Calculated properties

We ran r2SCAN+rVV10 on the reaction O-H* + SiCl4 → O-SiCl3* + HCl (first ligand exchange) on amorphous SiO<sub>2</sub> with 4.1 OH/nm² (in-plane supercell area 1.45 nm²) (remark: one patch of a glass that a learned potential made) and found that its lower bound on the magnitude of the imaginary frequency at the transition state is 45 cm-1.